crystal; symmetry; system; functional; result; experiment
cubic BaSnO3; Pm-3m; -; DFT-LDA; incompressibility 168 GPa; bulk modulus = 146 GPa (cubic, ceramic)
tetragonal Cu2TlTe2; I4/mmm; (100) slab, 7.8 Å thin film; DFT-LDA; work function φ 5.15 eV; -